## Au7Pt5Sr in Imm2
DFT (r2SCAN) results
absorption of a small sphere in water (400 to 700 nm): 20 μm²/μm³
absorption of a small sphere in water (700 to 1350 nm): 4.9 μm²/μm³

## Ag3AuLa4 in P4/mmm
DFT (r2SCAN) results
absorption of a small sphere in water (400 to 700 nm): 29 μm²/μm³
absorption of a small sphere in water (700 to 1350 nm): 7.7 μm²/μm³

## Zr3RhGa3Ge2 in P-62m
DFT (r2SCAN) results
absorption of a small sphere in water (400 to 700 nm): 10 μm²/μm³
absorption of a small sphere in water (700 to 1350 nm): 4.5 μm²/μm³

## Ti3GaC in Cmcm
DFT (r2SCAN) results
absorption of a small sphere in water (400 to 700 nm): 14 μm²/μm³
absorption of a small sphere in water (700 to 1350 nm): 5.6 μm²/μm³

## As2Pd9Sr in I4_1/amd
DFT (r2SCAN) results
absorption of a small sphere in water (400 to 700 nm): 18 μm²/μm³
absorption of a small sphere in water (700 to 1350 nm): 4.5 μm²/μm³

## BS4Sc5 in I4/m
DFT (r2SCAN) results
absorption of a small sphere in water (400 to 700 nm): 21 μm²/μm³
absorption of a small sphere in water (700 to 1350 nm): 15 μm²/μm³

## NbPtRuZn in I-4m2
DFT (r2SCAN) results
absorption of a small sphere in water (400 to 700 nm): 8.7 μm²/μm³
absorption of a small sphere in water (700 to 1350 nm): 3.4 μm²/μm³

## Cu3O4Sn in I-42m
r2SCAN+U results
absorption of a small sphere in water (400 to 700 nm): 13 μm²/μm³
absorption of a small sphere in water (700 to 1350 nm): 15 μm²/μm³